- HfN4NbZr2 (space group P3m1): HSE06 hybrid DFT enthalpy of formation -1.62 eV per atom
- ordered Zr0.5Ti0.5SnSSe3 (space group Cm): MVS (remark: doubtful) electron band mass 0.92 m_e
- Au4CuSi (space group Cmmm): optB86b-vdW (remark: doubtful: it includes the strain energy of another functional's geometry) enthalpy of formation 0.03 eV per atom
- AsGeTi (space group P4/nmm): HSE06 hybrid DFT electronic DOS in a window of about ±0.2 eV centered on the Fermi energy 0.307 states/eV per atom